WC predicts that ordered SrHf0.5Ti0.5O3 in Fm-3m, no. 225 (remark: doubtful: it includes the strain energy of another functional's geometry) has an energy of mixing from SrTiO3 and SrHfO3 in the Pm-3m structure of 3.907 meV/atom.